First-principles data

At the DFT-PBE level, cubic Ni20Sc3B6 (Fm-3m, no. 225) shows a magnetic moment of 0.00 μB per atom.
According to DFT-r2SCAN, hexagonal BiMg (P-6m2, no. 187) (biaxially strained by +2% in the (0001) plane) (remark: doubtful: it relaxed to a cell whose proportions differ from the given one's by over 8%) has a lowest optical phonon at the zone centre (negative if imaginary) of 144.5 cm⁻¹.
According to DFT-PBEsol, orthorhombic ordered Sn0.25Si0.75O2 (Pmmm, no. 47) (biaxially strained by -2% in the (001) plane) has a lattice constant a of 2.760 Å, a lattice constant b of 6.036 Å, a lattice constant c of 6.248 Å, a density of 5.281 g/cm³, a mean distance to the nearest neighbour of 1.778 Å and a shortest distance from Si to its first shell of neighbours of 1.674 Å.
According to DFT-PBEsol, NiPtAg2Cu4 (P4/mmm) (+1.2% biaxial strain in the (001) plane) has a lattice constant a of 4.316 Å, a lattice constant c of 11.22 Å, a density of 11.50 g/cm³, a mean distance to the nearest neighbour of 2.559 Å, a shortest distance from Pt to its first shell of neighbours of 2.593 Å and a longest distance from Pt to its first shell of neighbours of 3.052 Å.